Sn₃GeO₄ [No. 1] / r2SCAN+rVV10 / mean separation ⟨d⟩ between tin and its 3 closest neighbors 2.129 Å
SnPb₃Se₄ [No. 12] / r2SCAN+rVV10 / mean separation ⟨d⟩ between tin and its 3 closest neighbors 2.707 Å